Simulation summary

* C (Fd-3m), S on C's site, charge +1, 1 unpaired electron, no free-carrier scattering, 1e20 defects/cm³: HSE06 (partly with r2SCAN force constants) + T-matrix and Boltzmann transport (remark: the same calculation in r2SCAN missed its lab check on dopants that give free carriers; leaves out scattering by the defect's spin or reorientation; from a small supercell, whose images affect the defect strongly; the force constants are rough) mean defect-induced phonon scattering rate at 4 THz 0.88 ns⁻¹, mean defect-induced phonon scattering rate at 6 THz 5.3 ns⁻¹, mean defect-induced phonon scattering rate at 8 THz 23 ns⁻¹, mean defect-induced phonon scattering rate at 12 THz 300 ns⁻¹, mean defect-induced phonon scattering rate at 16 THz 240 ns⁻¹, mean defect-induced phonon scattering rate at 24 THz 120 ns⁻¹
* 4H-SiC, barium atom occupying a silicon lattice site (Ba_{Si}), 4H phase, silicon k position, q = -2, 1×10²⁶ defects/m³, no scattering by free electrons or holes: HSE06 (partly with r2SCAN force constants) + T-matrix and Boltzmann transport (remark: the same calculation in r2SCAN missed its lab check on dopants that give free carriers; the defect's scattering is probably a little low; from a small supercell, whose images affect the defect strongly) mean defect-induced phonon scattering rate at 2 THz 6.6 ns⁻¹, mean defect-induced phonon scattering rate at 3 THz 920 ns⁻¹, mean defect-induced phonon scattering rate at 4 THz 110 ns⁻¹, mean defect-induced phonon scattering rate at 6 THz 63 ns⁻¹, mean defect-induced phonon scattering rate at 8 THz 140 ns⁻¹, mean defect-induced phonon scattering rate at 12 THz 130 ns⁻¹
* zinc-blende InP (F-43m), zirconium atom occupying an indium lattice site (Zr_{In}), [defect] = 1×10²⁰ cm⁻³, q = +1, ignoring scattering from mobile carriers: HSE06 (partly with r2SCAN force constants) + T-matrix and Boltzmann transport (remark: the same calculation in r2SCAN missed its lab check on dopants that give free carriers; the defect's scattering is probably a little low) mean defect-induced phonon scattering rate at 0.5 THz 0.060 ns⁻¹, mean defect-induced phonon scattering rate at 1 THz 1.4 ns⁻¹, mean defect-induced phonon scattering rate at 1.5 THz 11 ns⁻¹, mean defect-induced phonon scattering rate at 2 THz 33 ns⁻¹, mean defect-induced phonon scattering rate at 3 THz 35 ns⁻¹
* bixbyite In2O3, fluorine interstitial (F_{i}), [defect] = 1×10²⁰ cm⁻³, q = -1, ignoring scattering from mobile carriers: HSE06 (partly with r2SCAN force constants) + T-matrix and Boltzmann transport (remark: the same calculation in r2SCAN missed its lab check on dopants that give free carriers; the defect's scattering is probably a little low) mean defect-induced phonon scattering rate at 0.5 THz 0.029 ns⁻¹, mean defect-induced phonon scattering rate at 1 THz 0.38 ns⁻¹, mean defect-induced phonon scattering rate at 1.5 THz 1.6 ns⁻¹, mean defect-induced phonon scattering rate at 2 THz 4.4 ns⁻¹, mean defect-induced phonon scattering rate at 3 THz 22 ns⁻¹, mean defect-induced phonon scattering rate at 4 THz 36 ns⁻¹